Simulation summary

With DFT (PBEsol), we obtain for HgBeZn2S4 (R3m) an elastic constant C13 of 50.40 GPa, an elastic constant C33 of 157.2 GPa, an elastic constant C44 of 26.77 GPa, a ν_H of 0.323, a longitudinal acoustic velocity (polycrystalline average) of 4.772 km s⁻¹ and a polycrystalline transverse sound velocity of 2.439 km s⁻¹.
With DFT (PBEsol), we obtain for AgLaTe2 (R-3m) an elastic constant C13 of 41.70 GPa, an elastic constant C33 of 57.89 GPa, an elastic constant C44 of 9.50 GPa, a ν_H of 0.387, a longitudinal acoustic velocity (polycrystalline average) of 3.144 km s⁻¹ and a polycrystalline transverse sound velocity of 1.350 km s⁻¹.
Calculations on MgHgZn3Se5 (R3m) with DFT (PBEsol) yield an elastic constant C13 of 37.97 GPa, an elastic constant C33 of 102.8 GPa, an elastic constant C44 of 17.94 GPa, a ν_H of 0.336, a longitudinal acoustic velocity (polycrystalline average) of 3.911 km s⁻¹ and a polycrystalline transverse sound velocity of 1.945 km s⁻¹.
With WC, we obtain for TaPd (P4/mmm) an elastic constant C13 of 170.9 GPa, an elastic constant C33 of 377.9 GPa, an elastic constant C44 of 126.6 GPa, a ν_H of 0.345, a longitudinal acoustic velocity (polycrystalline average) of 4.773 km s⁻¹ and a polycrystalline transverse sound velocity of 2.319 km s⁻¹.
Calculations on Sr2LaFeRu2O9 (P-3m1) with DFT (PBEsol) yield an elastic constant C13 of 135.5 GPa, an elastic constant C33 of 276.2 GPa, an elastic constant C44 of 91.41 GPa, a highest zone-center phonon frequency of the computed cell of 722.1 cm⁻¹, a highest spin magnetic moment among all atomic sites of 3.597 μ_B and a ν_H of 0.304.
With optPBE-vdW, we obtain for MnSi2 (P6422) an elastic constant C13 of 125.0 GPa, an elastic constant C33 of 300.6 GPa, an elastic constant C44 of 74.89 GPa, a highest spin magnetic moment among all atomic sites of 1.082 μ_B, a ν_H of 0.274 and a longitudinal acoustic velocity (polycrystalline average) of 7.689 km s⁻¹.
With HSE06 hybrid DFT, we obtain for SrSnP2O8 (P-3) an elastic constant C13 of 35.49 GPa, an elastic constant C33 of 76.39 GPa, an elastic constant C44 of 26.06 GPa, a ν_H of 0.241, a longitudinal acoustic velocity (polycrystalline average) of 4.678 km s⁻¹ and a polycrystalline transverse sound velocity of 2.732 km s⁻¹.
With DFT (PBEsol), we obtain for Sc2GeTe (R3m) an elastic constant C13 of 56.96 GPa, an elastic constant C33 of 112.1 GPa, an elastic constant C44 of 48.61 GPa, a direction-averaged Drude plasma frequency of 2.544 eV, a free-carrier plasma energy in the ab plane of 2.321 eV and a Drude ħω_p (c-axis component) of 2.938 eV.
Calculations on Co4Cu5 (I4/mmm) with DFT (PBEsol) yield an elastic constant C13 of 168.5 GPa, an elastic constant C33 of 247.5 GPa, an elastic constant C44 of 115.0 GPa, a highest spin magnetic moment among all atomic sites of 1.611 μ_B, a ν_H of 0.329 and a longitudinal acoustic velocity (polycrystalline average) of 5.628 km s⁻¹.
Calculations on SrCa2O3 (P-3m1) with DFT (PBEsol) yield an elastic constant C13 of 61.91 GPa, an elastic constant C33 of 200.1 GPa, an elastic constant C44 of 74.91 GPa, a ν_H of 0.229, a longitudinal acoustic velocity (polycrystalline average) of 7.031 km s⁻¹ and a polycrystalline transverse sound velocity of 4.171 km s⁻¹.
With DFT (PBEsol), we obtain for SrCdSbH (P3m1) an elastic constant C13 of 23.26 GPa, an elastic constant C33 of 47.21 GPa, an elastic constant C44 of 28.30 GPa, a ν_H of 0.253, a longitudinal acoustic velocity (polycrystalline average) of 3.598 km s⁻¹ and a polycrystalline transverse sound velocity of 2.068 km s⁻¹.
With HSE06 hybrid DFT, we obtain for SrAgZnGa (R3m) an elastic constant C13 of 18.61 GPa, an elastic constant C33 of 64.01 GPa, an elastic constant C44 of 11.76 GPa, a ν_H of 0.291, a longitudinal acoustic velocity (polycrystalline average) of 3.511 km s⁻¹ and a polycrystalline transverse sound velocity of 1.905 km s⁻¹.
Calculations on Ta2AuMg (P4/mmm) with HSE06 hybrid DFT yield an elastic constant C13 of 105.8 GPa, an elastic constant C33 of 177.5 GPa, an elastic constant C44 of 111.3 GPa, a ν_H of 0.318, a longitudinal acoustic velocity (polycrystalline average) of 4.025 km s⁻¹ and a polycrystalline transverse sound velocity of 2.080 km s⁻¹.
Calculations on SrIn3 (R-3m) with DFT (PBEsol) yield an elastic constant C13 of 26.51 GPa, an elastic constant C33 of 33.10 GPa, an elastic constant C44 of 20.75 GPa, a direction-averaged Drude plasma frequency of 4.627 eV, a free-carrier plasma energy in the ab plane of 4.723 eV and a Drude ħω_p (c-axis component) of 4.428 eV.
Calculations on GaAsO4 (I-4) with DFT (PBEsol) yield an elastic constant C13 of 20.59 GPa, an elastic constant C33 of 38.97 GPa, an elastic constant C44 of 15.07 GPa, a ν_H of 0.252, a longitudinal acoustic velocity (polycrystalline average) of 3.482 km s⁻¹ and a polycrystalline transverse sound velocity of 2.004 km s⁻¹.
Calculations on SrCa2Al (P4/mmm) with DFT (PBEsol) yield an elastic constant C13 of 15.53 GPa, an elastic constant C33 of 33.81 GPa, an elastic constant C44 of 15.79 GPa, a direction-averaged Drude plasma frequency of 3.703 eV, a free-carrier plasma energy in the ab plane of 3.563 eV and a Drude ħω_p (c-axis component) of 3.969 eV.